DFT results

the aqueous conversion of [Ru(C2HO4)(H2O)5]⁺ (octahedral, singlet, ligand bound by 1 carboxyl O, protonated at carboxyl O) to [Ru(C2HO4)(H2O)4]⁺ (octahedral, singlet, ligand bound by 2 carboxyl O, protonated at carboxyl O) (balanced by liquid water; ligand, in any protonation state: oxalate) was studied in ωB97M-V/SMD//B3LYP-D4 with no outer waters (remark: not checked against measurements), where its standard free energy change ΔG° at 25 °C equals -1.5 kJ mol⁻¹.
the aqueous conversion of [Mg(C6H5O7)(OH)(H2O)2]²⁻ (octahedral, singlet, ligand bound by 1 alcohol OH and 2 carboxyl O, protonated at coordinated alcohol O) to [Mg(C6H5O7)(OH)(H2O)3]²⁻ (octahedral, singlet, ligand bound by 1 alcohol OH and 1 carboxyl O, protonated at coordinated alcohol O) (balanced by liquid water; ligand, in any protonation state: citrate) was studied in LC-ωPBE-D3(BJ)/SMD//B3LYP-D4 with no outer waters (remark: not checked against measurements), where its standard free energy change ΔG° at 25 °C equals 28.3 kJ mol⁻¹.
Within PBE0-D3(BJ)/SMD//B3LYP-D4 with no outer waters, the aqueous conversion of [Sc(H3SiO4)(OH)(H2O)4]⁺ (octahedral, singlet, ligand bound by 1 O, protonated at O ×3) to [Sc(H3SiO4)(OH)(H2O)5]⁺ (pentagonal bipyramidal, singlet, ligand bound by 1 O, protonated at O ×3) (balanced by liquid water; ligand, in any protonation state: silicate) (remark: not checked against measurements; a structure keeps a stray imaginary mode) is found to have a standard free energy change ΔG° at 25 °C of 20.9 kJ mol⁻¹.
Within LC-ωPBE-D3(BJ)/SMD//B3LYP-D4 with no outer waters, the aqueous conversion of [Sn(C10H12N2O8)(H2O)2] (square antiprismatic, singlet, ligand bound by 2 amine N and 4 carboxyl O) to [Sn(C10H12N2O8)(H2O)] (pentagonal bipyramidal, singlet, ligand bound by 2 amine N and 4 carboxyl O) (balanced by liquid water; ligand, in any protonation state: ethylenediaminetetraacetate) (remark: not checked against measurements) is found to have a standard free energy change ΔG° at 25 °C of -28.3 kJ mol⁻¹.
Within r2SCAN-D4/SMD//B3LYP-D4 with no outer waters, the aqueous conversion of [Au(C2H3N3)2(H2O)2]³⁺ (square planar, singlet, ligand bound by 2 ring N, protonated at ring N ×2) to [Au(C2H3N3)(C2H4N3)(OH)(H2O)]³⁺ (square planar, singlet, ligand bound by 2 ring N, protonated at ring N ×3) (balanced by liquid water; ligand, in any protonation state: 1,2,4-triazole) (remark: not checked against measurements) is found to have a standard free energy change ΔG° at 25 °C of -2.7 kJ mol⁻¹.
the aqueous conversion of [Pb(C3H4N2)2(H2O)4]²⁺ (distorted pentagonal pyramidal, singlet, ligand bound by 2 ring N, protonated at ring N ×2) to [Pb(C3H4N2)2(H2O)2]²⁺ (seesaw, singlet, ligand bound by 2 ring N, protonated at ring N ×2) (balanced by liquid water; ligand, in any protonation state: pyrazole) was studied in PBE0-D3(BJ)/SMD//B3LYP-D4 with no outer waters (remark: not checked against measurements), where its standard free energy change ΔG° at 25 °C equals -15.3 kJ mol⁻¹.
the aqueous conversion of [Fe(C2O4)2(H2O)2]²⁻ (octahedral, quintet, ligand bound by 4 carboxyl O) to [Fe(C2O4)2(H2O)3]²⁻ (octahedral, quintet, ligand bound by 3 carboxyl O) (balanced by liquid water; ligand, in any protonation state: oxalate) was studied in PBE0-D3(BJ)/SMD//B3LYP-D4 with no outer waters (remark: not checked against measurements), where its standard free energy change ΔG° at 25 °C equals 28.4 kJ mol⁻¹.
Within PBE0-D3(BJ)/SMD//B3LYP-D4 with no outer waters, the aqueous conversion of [Mn(C4H5O6)(H2O)4]⁺ (octahedral, sextet, ligand bound by 1 alcohol OH and 1 carboxyl O, protonated at alcohol O, carboxyl O and coordinated alcohol O) to [Mn(C4H5O6)(H2O)5]⁺ (octahedral, sextet, ligand bound by 1 carboxyl O, protonated at alcohol O ×2 and carboxyl O) (balanced by liquid water; ligand, in any protonation state: L-tartrate) (remark: not checked against measurements) is found to have a standard free energy change ΔG° at 25 °C of -2.8 kJ mol⁻¹.
the aqueous conversion of [Zr(C6H5O7)(OH)2(H2O)2]⁻ (capped octahedral, singlet, ligand bound by 1 alcohol O and 2 carboxyl O, protonated at carboxyl O) to [Zr(C6H5O7)(OH)2(H2O)]⁻ (octahedral, singlet, ligand bound by 1 alcohol O and 2 carboxyl O, protonated at carboxyl O) (balanced by liquid water; ligand, in any protonation state: citrate) was studied in r2SCAN-D4/SMD//B3LYP-D4 with no outer waters (remark: not checked against measurements), where its standard free energy change ΔG° at 25 °C equals -6.9 kJ mol⁻¹.
Within r2SCAN-D4/SMD//B3LYP-D4 with no outer waters, the aqueous conversion of [Zr(HPO4)2(OH)(H2O)2]⁻ (pentagonal bipyramidal, singlet, ligand bound by 4 phosphoryl O, protonated at phosphoryl O ×2) to [Zr(HPO4)2(OH)(H2O)3]⁻ (pentagonal bipyramidal, singlet, ligand bound by 3 phosphoryl O, protonated at phosphoryl O ×2) (balanced by liquid water; ligand, in any protonation state: phosphate) (remark: not checked against measurements) is found to have a standard free energy change ΔG° at 25 °C of 0.8 kJ mol⁻¹.
Within LC-ωPBE-D3(BJ)/SMD//B3LYP-D4 with no outer waters, the aqueous conversion of [Ca(C6H4O2)(OH)(H2O)5]⁻ (distorted dodecahedral, singlet, ligand bound by 2 phenolic O) to [Ca(C6H4O2)(OH)(H2O)4]⁻ (capped trigonal prismatic, singlet, ligand bound by 2 phenolic O) (balanced by liquid water; ligand, in any protonation state: catecholate) (remark: not checked against measurements) is found to have a standard free energy change ΔG° at 25 °C of -1.7 kJ mol⁻¹.
Within ωB97M-V/SMD//B3LYP-D4 with no outer waters, the aqueous conversion of [Ce(C4H5O6)(H2O)6]²⁺ (square antiprismatic, doublet, ligand bound by 1 alcohol OH and 1 carboxyl O, protonated at alcohol O, carboxyl O and coordinated alcohol O) to [Ce(C4H5O6)(H2O)8]²⁺ (tricapped trigonal prismatic, doublet, ligand bound by 1 carboxyl O, protonated at alcohol O ×2 and carboxyl O) (balanced by liquid water; ligand, in any protonation state: L-tartrate) (remark: not checked against measurements) is found to have a standard free energy change ΔG° at 25 °C of 9.8 kJ mol⁻¹.